DFT results

When HfBaSi3O9 (space group P-6c2, no. 188) (+0.8% (0001) biaxial strain) is calculated with PET-MAD-S 1.6 (machine-learned potential), the E_strain is 0.939 meV/atom and the average of the two in-plane principal stresses (tension taken as positive) is 1.328 GPa.
When ZnPbI4 (space group P3m1, no. 156) (-1.2% (0001) biaxial strain) is calculated with CHGNet 0.3.0+D3(BJ) (machine-learned potential), the E_strain is 0.951 meV/atom and the average of the two in-plane principal stresses (tension taken as positive) is -0.379 GPa.
We ran PET-MAD-S 1.6 (machine-learned potential) on sillimanite (Al2SiO5) (space group Pnma, no. 62) (+2% uniaxial strain parallel to [001]) and found that its E_strain is 3.036 meV/atom and its uniaxial stress (+ tensile, − compressive) is 4.761 GPa.
We ran DFT (LDA) on Li6O2ClBr (space group P4/mmm) (+2% biaxial strain in the (001) plane, other dimensions held) and found that its E_strain is 3.925 meV/atom and its average of the two in-plane principal stresses (tension taken as positive) is 2.650 GPa.
When FeNi (space group P4mm, no. 99) (-1.5% (001) biaxial strain) is calculated with PET-OMat-S (machine-learned potential), the E_strain is 3.843 meV/atom and the average of the two in-plane principal stresses (tension taken as positive) is -3.866 GPa.
When ordered HgSe0.5Te0.5 (space group R3m, no. 160) (+2% uniaxial strain parallel to [0001]) is calculated with DFT-PBE, the E_strain is 1.986 meV/atom and the uniaxial stress (+ tensile, − compressive) is 1.014 GPa.
When ThZn2 (space group P6/mmm) (+2.4% shear strain between [1-100] and [11-20]) is calculated with PET-MAD-S 1.6 (machine-learned potential), the E_strain is 1.949 meV/atom and the shear stress σ_s is 1.181 GPa.
When ordered Ge0.125Si0.875 (space group I-42m, no. 121) (-0.5% (001) biaxial strain) is calculated with DFT-PBE, the E_strain is 0.541 meV/atom and the average of the two in-plane principal stresses (tension taken as positive) is -0.819 GPa.
When tetragonal SnK2Br6 (+1.2% (001) biaxial strain) is calculated with PBE+D3, the E_strain is 0.399 meV/atom and the average of the two in-plane principal stresses (tension taken as positive) is 0.179 GPa.
When ordered Al0.5Ga0.5As (space group P-4m2, no. 115) (+1.6% (001) biaxial strain) is calculated with PET-OMat-S (machine-learned potential), the E_strain is 3.850 meV/atom and the average of the two in-plane principal stresses (tension taken as positive) is 1.600 GPa.
We ran MACE-MPA-0 (machine-learned potential) on Ni6Fe5Mn (space group P4/mmm, no. 123) (biaxially strained by -3% in the (001) plane, cell otherwise fixed) and found that its E_strain is 23.40 meV/atom and its average of the two in-plane principal stresses (tension taken as positive) is -11.83 GPa.
When SnHfZn2O6 (space group R3, no. 146) (-1.6% (10-10) biaxial strain) is calculated with DFT-PBE, the E_strain is 4.817 meV/atom and the average of the two in-plane principal stresses (tension taken as positive) is -4.160 GPa.
We ran PET-OMat-S (machine-learned potential) on NiAs-type SnIr (+4.5% uniaxial strain parallel to [1-100]) and found that its E_strain is 11.22 meV/atom and its uniaxial stress (+ tensile, − compressive) is 4.104 GPa.
When B27-TiB (+1% (001) biaxial strain) is calculated with PET-OMat-S (machine-learned potential), the E_strain is 3.056 meV/atom and the average of the two in-plane principal stresses (tension taken as positive) is 4.492 GPa.
When Ni6ZrSi6 (space group P6/mmm, no. 191) (+1.5% uniaxial deformation along [0001], cell otherwise fixed) is calculated with GFN1-xTB (tight binding), the E_strain is 2.567 meV/atom and the uniaxial stress (+ tensile, − compressive) is 3.241 GPa.
We ran DFT-PBE on SnGaScMgN4 (space group Pm, no. 6) (+1.2% (100) biaxial strain) and found that its E_strain is 2.836 meV/atom and its average of the two in-plane principal stresses (tension taken as positive) is 2.754 GPa.
We ran vdW-DF-C09 on MgGeN2 (space group R-3m, no. 166) (-1% (0001) biaxial strain) and found that its E_strain is 3.228 meV/atom and its average of the two in-plane principal stresses (tension taken as positive) is -5.395 GPa.
When BiOF (space group R-3m, no. 166) (-2.4% (0001) biaxial strain) is calculated with DFT-PBEsol, the E_strain is 10.08 meV/atom and the average of the two in-plane principal stresses (tension taken as positive) is -4.228 GPa.
When ordered Y5Ge1.5Si1.5 (space group P-62m, no. 189) (-0.75% uniaxial strain parallel to [0001]) is calculated with DFT-PBE, the E_strain is 0.513 meV/atom and the uniaxial stress (+ tensile, − compressive) is -0.830 GPa.
When Ti2GaCuO6 (space group R3, no. 146) (+0.8% uniaxial strain parallel to [1-100]) is calculated with DFT-PBE, the E_strain is 0.366 meV/atom and the uniaxial stress (+ tensile, − compressive) is 1.551 GPa.
We ran DFT (LDA) on Ti3SrBa2O9 (space group P4mm, no. 99) (biaxially strained by +1.6% in the (001) plane, cell otherwise fixed) and found that its E_strain is 8.025 meV/atom and its average of the two in-plane principal stresses (tension taken as positive) is 6.848 GPa.
We ran DFT-PBE on Al3InP4 (space group Amm2) (+2.25% uniaxial strain along [100], other dimensions held) and found that its E_strain is 4.687 meV/atom and its uniaxial stress (+ tensile, − compressive) is 3.002 GPa.
When ordered Si0.5Ge0.25Sn0.25 (space group P-4m2, no. 115) (+1.5% (001) biaxial strain) is calculated with DFT-PBE, the E_strain is 3.774 meV/atom and the average of the two in-plane principal stresses (tension taken as positive) is 1.642 GPa.
We ran DFT (LDA) on gamma-InSe (space group R3m) (-1.6% uniaxial strain along [11-20]) (remark: doubtful: it includes the strain energy of another functional's geometry) and found that its E_strain is -0.148 meV/atom.